Simulation summary

crystal  case  functional  remark  theoretical band gap (counting any defect levels) [eV]
Al0.75Sc0.25N, layered hexagonal, buckling suppressed by constraint, Ga dopant on 8.33% of cation sites  fully relaxed, single Al32Sc12Ga4N48 SQS  HSE06 on r²SCAN+rVV10 geometries  this method missed its lab check  3.14